DFT results

Calculations on PbCd2S3 (Cc) ([010] axis strained uniaxially by -1.2%) with PBE yield a calculated smallest direct gap of 2.098 eV.
Calculations on Ga2AlP3 (P3m1) with PBE+D4 yield a calculated smallest direct gap of 1.831 eV.